DFT (PBEsol) run on ZnFeTe2 (P-3m1), (11-20) surface, 6.3 Å film (remark: doubtful) finished: DOS within ~0.2 eV of EF = 0.846 states/eV per atom
DFT (PBEsol) run on Al4 As3 B1 Sb2 (Imm2) finished: enthalpy of formation = -0.09 eV/atom
WC run on Ga2 In1 P2 Sb1 (P3m1), neutral V_Sb, 24-atom supercell finished: DOS within ~0.4 eV of EF = 0.223 states/eV per atom
HSE06@PBE run on YLuO3 (P3m1), (11-20) surface, 7.3 Å film finished: computed band-gap energy = 4.28 eV
DFT (r2SCAN) run on Au1 K1 S1 (Cmcm), (100) face, 12.5 Å thick finished: mean nearest-neighbour distance = 2.608 Å, vertical distance between the film's topmost and bottommost nuclei = 9.638 Å, shortest nearest-neighbor distance = 2.318 Å
DFT (PBE) run on Ca2 N3 V1 (C2/c), (001) face, 5.7 Å thick (remark: doubtful: it includes the strain energy of another functional's geometry) finished: surface energy σ = 1.09 J m⁻²
DFT (PBE) run on HfTiNi2Sn2 (Pmn21), In substituting for Sn (next to 4 Hf, 4 Ni and 2 Ti), 1 in 8 finished: computed widest DOS gap near the Fermi level EF = 0.395 eV, computed energy gap between occupied and unoccupied states = 0.000 eV
DFT (PBEsol) run on ordered Hg0.4Zn0.6S (R3m), (11-20) face, 3.9 Å thick finished: mean nearest-neighbour distance = 2.296 Å, vertical distance between the film's topmost and bottommost nuclei = 2.590 Å, shortest nearest-neighbor distance = 2.236 Å
DFT (LDA) run on Cu1 La1 O1 Se1 (P4/nmm) finished: computed band-gap energy = 1.43 eV [experiment: band gap = 2.8 eV (ZrCuSiAs type)]
PBE+D3(BJ) run on WMoSe4 (P-6m2), Nb substituting for Mo, 1 in 4 (remark: doubtful) finished: total magnetic moment per cell = 0.161 Bohr magnetons, largest local spin magnetic moment μ_spin = 0.023 Bohr magnetons
DFT (PBE) run on Ge1 N4 Si2 (P21/m) finished: shortest nearest-neighbor distance = 1.745 Å
PBE+D3 run on Al1 Ga4 In1 Sb6 (R3), neutral Cu_i, 24-atom supercell finished: computed energy gap between occupied and unoccupied states = 0.000 eV